First-principles data

K2BaMoWO8 [R3m]
functional: HISS
computed electronic band gap: 7.21 eV

Sr4OSe3 [Pmmm]
functional: WC+SOC
computed electronic band gap: 1.71 eV

lead selenide [R3m]
functional: MN12-SX
computed electronic band gap: 1.85 eV
measured: PbSe (Fm-3m): band gap = 0.28 eV (direct)

InGaAl4P2As4 [Cm]
functional: HSE06 hybrid DFT
computed electronic band gap: 2.16 eV